Calculated properties

gaseous CoF(CO)3 (name: tricarbonylfluorocobalt) was studied in ωB97M-V//ωB97X-D3(BJ) (remark: not checked against measurements; a ground state's spin is unsure), where its vertical IE equals 8.72 eV, its adiabatic IP equals 8.00 eV and its EA_ad equals 1.37 eV.